Calculated properties

Calculations on AlB5N4Sb2 (R3, rhombohedral) with LDA yield a density of states within about 0.4 eV of the Fermi energy of 0.084 states/eV per atom. Calculations on Ga3In4N6Sb (R3m, rhombohedral) with LDA yield a density of states within about 0.4 eV of the Fermi energy of 0.103 states/eV per atom. With r²SCAN, we obtain for HfO4W (P2_13, cubic) a density of states within about 0.4 eV of the Fermi energy of 0.347 states/eV per atom. With AM05, we obtain for Cs3O8Rb (C2, monoclinic) a density of states within about 0.4 eV of the Fermi energy of 1.298 states/eV per atom. Calculations on GeGa4STe6 (P-3m1) with r²SCAN+rVV10 yield a density of states within about 0.4 eV of the Fermi energy of 0.355 states/eV per atom. Calculations on Bi2La4Sb2TiZr3 (C2, monoclinic) with r²SCAN+D3(BJ)-ATM yield a density of states within about 0.4 eV of the Fermi energy of 0.854 states/eV per atom, a spin polarization near EF of -23.65 % and a highest spin moment of any atom of 1.634 Bohr magnetons. Calculations on As2Br2SeTe (Cm, monoclinic) with rVV10 yield a density of states within about 0.4 eV of the Fermi energy of 0.224 states/eV per atom and an energy relative to the Pm ordering with 46% unlike pairs of 97.07 meV/atom. Calculations on Ga3Hf5 (P6_3/mcm, hexagonal) (-0.8% isotropic strain within the (0001) plane) with r²SCAN yield a density of states within about 0.4 eV of the Fermi energy of 0.620 states/eV per atom, an elastic strain energy of 2.522 meV/atom and a mean in-plane normal stress in the tension-positive convention of -2.554 GPa.